First-principles data

* HCOO on Ru(0001): optB88-vdW//rev-vdW-DF2 (remark: the same calculation in rev-vdW-DF2 missed its lab check) reaction energy to form it from the gases H2O, CH4 and H2 0.54 eV